Computed values

According to r2SCAN, monoclinic β-Ga2O3 (C2/m) with 4.17% of the Ga atoms replaced by W (1.6×10²¹ cm⁻³) (periodic array of neutral dopants, site beside 6 O, at the undoped r2SCAN lattice, second-lowest competing form, moved to the site beside 4 O, site symmetry m) (remark: not checked against measurements) has an energy relative to the preferred form with site symmetry m of 1.41 eV, a mean bond distance between the tungsten atom and its first neighbours of 1.944 Å, a smallest first-neighbour distance around tungsten of 1.888 Å, a longest W nearest-neighbor bond length of 1.977 Å, a displacement of the W atom from its ideal lattice site of 0.49 Å and a supercell magnetic moment per dopant atom of 1.99 Bohr magnetons.
According to r2SCAN, InP (F-43m) with Cl replacing 3.12% of the P atoms (6.1×10²⁰ cm⁻³) (periodic array of neutral dopants, at the undoped r2SCAN+rVV10 lattice, lowest competing form, site symmetry 3m) (remark: not checked against measurements) has an energy relative to the preferred form with site symmetry m of 0.37 eV, a mean bond distance between the chlorine atom and its first neighbours of 2.832 Å, a smallest first-neighbour distance around chlorine of 2.685 Å, a longest Cl nearest-neighbor bond length of 3.271 Å and a displacement of the Cl atom from its ideal lattice site of 1.23 Å.